* monoclinic In4Bi3(0 0 1) slab (P2_1/m, No. 11): r²SCAN+rVV10 work function 4.4 eV
* Ni5Si3 (C2/c), (011) surface, no spin: DFT (r2SCAN) work function 4.9 eV
* tetragonal LuNiZnSi2(1 1 2) slab (I-4m2, No. 119), spin-unpolarized: DFT (r2SCAN) work function 4.5 eV
* rhombohedral Li2MgGa(01-15) slab (R-3m, No. 166): DFT (r2SCAN) work function 3.3 eV
* ScAgSn (F-43m), (100) surface: DFT (r2SCAN) work function 3.7 eV
* orthorhombic Hf2IrAl3(0 1 0) slab (Ama2, No. 40): DFT (r2SCAN) work function 4.1 eV
* rhombohedral PtCu6(10-17) slab (R-3m, No. 166): DFT (r2SCAN) work function 4.8 eV
* BaLa2Si2S2 (R-3m), (0001) surface: DFT (r2SCAN) work function 2.4 eV
* hexagonal ScW2C3(10-12) slab (P6_3/mmc, No. 194): DFT (r2SCAN) work function 4.7 eV
* hexagonal tantalum digermanide (TaGe2) (P6_222, No. 180), (10-11)-oriented surface: DFT (r2SCAN) work function 4.6 eV
* monoclinic SrOs2RhIrB4(3 0 -1) slab (P2, No. 3): DFT (r2SCAN) work function 4.4 eV
* orthorhombic YWC2(1 0 1) slab (Pnma, No. 62): DFT (r2SCAN) work function 2.7 eV
* tetragonal CuNi6O12(1 1 0) slab (I-4m2, No. 119): DFT (r2SCAN) work function 6.0 eV
* orthorhombic YbNiSi2(1 1 0) slab (Cmcm, No. 63), spin-unpolarized: DFT (r2SCAN) work function 3.2 eV
* tetragonal Pd4ZnAl3(1 1 0) slab (P4/mmm, No. 123): DFT (r2SCAN) work function 4.8 eV
* VMn2Co3Ge2P (Amm2), (140) surface: DFT (r2SCAN) work function 4.5 eV
* Na2Sr2N (P-3m1), (01-14) surface: DFT (r2SCAN) work function 2.5 eV
* hexagonal Ti2ReC3(10-14) slab (P6_3/mmc, No. 194): DFT (r2SCAN) work function 3.5 eV
* Co3Ni7 (C2/m), (310) surface: DFT (r2SCAN) work function 4.6 eV
* orthorhombic Sc6Au5(1 0 1) slab (Immm, No. 71): DFT (r2SCAN) work function 3.5 eV
* WC-type zirconium monotelluride(11-20) slab: r²SCAN+rVV10 work function 3.7 eV
* cubic Nb12GaGe3(1 1 1) slab (Fm-3, No. 202): DFT (r2SCAN) work function 3.8 eV
* monoclinic Ca6RuBi2(1 0 1) slab (P2_1/c, No. 14): DFT (r2SCAN) work function 2.8 eV
* Mg11N (P-3m1), (10-10) surface: DFT (r2SCAN) work function 3.7 eV